First-principles data

Ag1 Fr2 I6 Sb1 (space group Fm-3m) by r2SCAN+rVV10 → cell volume per atom 42 Å³/atom
B2 Eu1 La2 N4 (space group Immm) by DFT (r2SCAN) → cell volume per atom 14 Å³/atom